Compound & Space group & System & observed & Method & Remark & γ$_{surf}$ [J m-2] \\
\hline
β-Y2Si2O7 & C2/m & (110) surface, 5.4 Å film & - & PET-OMat-S (machine-learned potential) & - & 1.01 \\
Sn (tin) & Cmce & (001) slab, d$_{slab}$ = 6.5 Å & Sn (I41/amd): mean surface energy = 0.685 J/m² (at the melting point) & MACE-MPA-0 (machine-learned potential) & - & 0.28 \\
PdAuCu$_{2}$Sn$_{2}$ & I4mm & (100) slab, d$_{slab}$ = 4.0 Å & - & PET-OMAD-S (machine-learned potential) & - & 1.08 \\
InGaAs2 & Pmn21 & (100) surface, 8.3 Å film & - & DFT-PBE & doubtful: it includes the strain energy of another functional's geometry & 0.50 \\
B2 ScAg & Pm-3m & (110) slab, d$_{slab}$ = 14.6 Å & - & DFT (LDA) & doubtful: it includes the strain energy of another functional's geometry & 1.34 \\
Al$_{2}$O$_{3}$ (alumina) & R-3 & (11-20) slab, d$_{slab}$ = 7.2 Å & Al2O3 (phase not stated): mean surface energy = 0.905 J/m² (face) & DFT (LDA) & doubtful: it includes the strain energy of another functional's geometry & 2.31 \\
HfMoN$_{2}$ & P-6m2 & (11-20) slab, d$_{slab}$ = 8.9 Å & - & MACE-MPA-0 (machine-learned potential) & - & 1.12 \\
In$_{3}$Al$_{2}$P$_{4}$Sb & Cm & (010) slab, d$_{slab}$ = 6.2 Å & - & PET-OMat-S+D3(BJ) (machine-learned potential) & - & 0.83 \\
IrPd2NiGe2 & P-4m2 & (001) surface, 6.4 Å film & - & DFT-PBE & - & 1.17 \\
RuO2 & I41/amd & (110) surface, 6.7 Å film & - & MACE-MPA-0 (machine-learned potential) & - & 1.27 \\
Sc (scandium) & Fm-3m & (111) slab, d$_{slab}$ = 8.1 Å & - & DFT (LDA) & - & 1.50 \\
In$_{5}$As$_{4}$Sb & I-4m2 & (100) slab, d$_{slab}$ = 8.8 Å & - & DFT-PBEsol & - & 0.50 \\
PbSnTe$_{2}$ & C2/m & (010) slab, d$_{slab}$ = 9.2 Å & - & DFT-PBE & - & 0.20 \\
ordered In$_{0.25}$Ga$_{0.25}$Al$_{0.5}$N & Cm & (0 1 0) face, film thickness 4.9 Å & - & DFT-PBE & - & 1.74 \\
In$_{2}$GaAl$_{2}$P$_{5}$ & Cm & (010) slab, d$_{slab}$ = 7.9 Å & - & DFT-r2SCAN & doubtful: it includes the strain energy of another functional's geometry & 0.84 \\
ZrTa2Ga9 & C2/m & (100) surface, 13.8 Å film & - & SevenNet-0 (machine-learned potential) & - & 0.87 \\
GaBO$_{2}$S & Ima2 & (010) slab, d$_{slab}$ = 9.0 Å & - & DFT-PBEsol & - & 0.47 \\
LiI (lithium iodide) & Fm-3m & (110) slab, d$_{slab}$ = 12.8 Å & - & DFT-PBE & - & 0.15 \\
CoCu & C2/m & (100) slab, d$_{slab}$ = 12.3 Å & - & PET-OMat-S (machine-learned potential) & - & 1.76 \\
RhCo$_{2}$ & Immm & (010) slab, d$_{slab}$ = 5.4 Å & - & DFT (LDA) & doubtful: it includes the strain energy of another functional's geometry & 3.07 \\
Li2PdO2 & Immm & (010) surface, 3.8 Å film & - & DFT-PBEsol & doubtful: it includes the strain energy of another functional's geometry & 0.66 \\
Sn2STe & Cm & (010) surface, 6.4 Å film & - & DFT-r2SCAN & doubtful: it includes the strain energy of another functional's geometry & 0.32 \\
TiV$_{4}$Si$_{3}$ & I4/mcm & (101) slab, d$_{slab}$ = 6.3 Å & - & DFT-r2SCAN & doubtful: it includes the strain energy of another functional's geometry & 2.21 \\
PtNi$_{2}$ & P2$_{1}$/m & (010) slab, d$_{slab}$ = 6.7 Å & - & DFT-PBE & - & 2.04 \\